First-principles data

compound & symmetry & case & functional & calculated minimum direct band gap [eV] & measured \\
\hline
BaLuCuSe3 & Cmcm & - & hybrid DFT (HSE06) & 2.118 & - \\
InBiCa$_{2}$S$_{5}$ & #36 & - & CAM-B3LYP & 5.768 & - \\
ZnSnP2 & P-4m2 & -2% biaxial strain in the (001) plane & PBEsol+SOC & 0.565 & ZnSnP2 (chalcopyrite, I-42d): band gap 1.45 eV (300 K, direct, undoped) \\
Ge2SSeTe2 & C2, monoclinic & at the lattice parameters of Sn2SSeTe2 & hybrid DFT (HSE06) & 1.140 & - \\
ordered Ga$_{0.6}$Al$_{0.4}$P$_{0.2}$As$_{0.8}$ & #160 & uniaxially strained by -2.4% along [11$\bar{2}$0], zero transverse strain & DFT-PBEsol & 1.074 & - \\
stannite CdCu$_{2}$SiTe$_{4}$ & - & uniaxially strained by -1% along [100] & sX-LDA & 1.271 & - \\
InGa2Al3Sb6 & P3m1 & -1% biaxial strain in the (11-20) plane & r2SCAN50 & 2.811 & - \\
Sc$_{2}$AgLiSe$_{3}$Te & #1 & - & PBE0 & 3.560 & - \\
InScNa$_{2}$Br$_{6}$ & #146 & - & B3PW91 & 3.812 & - \\
Ca2MgBiAs & Cmc21 & - & DD-RSH-CAM & 1.549 & - \\
PoGa2S4 & I4/m & +3.6% biaxial strain in the (001) plane, other dimensions held & hybrid DFT (HSE06) & 2.738 & - \\
ordered GaP$_{0.25}$As$_{0.5}$Sb$_{0.25}$ & #121 & - & HISS+SOC & 1.488 & - \\